[r2SCAN] Ba2Pd6SnSb (C2/m): states at Fermi level with spin-orbit coupling = 0.42 per eV per atom
[r2SCAN] tetragonal Sc2CoPt3Si4 (P-4m2): states at Fermi level with spin-orbit coupling = 0.45 per eV per atom, cohesive energy with spin-orbit coupling = 5.62 eV/atom
[r2SCAN] tetragonal Y4IrPd3 (P4/mmm): states at Fermi level with spin-orbit coupling = 0.56 per eV per atom
[r2SCAN] BaNiIrGe2 (I-4m2): states at Fermi level with spin-orbit coupling = 0.48 per eV per atom